First-principles data

AuIrSe<sub>2</sub> (space group R-3m); HSE06 hybrid DFT; enthalpy of formation -0.39 eV per atom
InNbF<sub>6</sub> (space group Fm-3m); HSE06 hybrid DFT; calculated E<sub>g</sub> (direct) 4.228 eV
TeO2 (space group C2); HSE06 hybrid DFT; calculated band-gap energy 4.32 eV [observed: TeO2 (α, P41212): optical gap = 3.75 eV]
Bi<sub>2</sub>AsP<sub>5</sub>S<sub>12</sub> (space group Pm); HSE06+D3(BJ); calculated band-gap energy 0.93 eV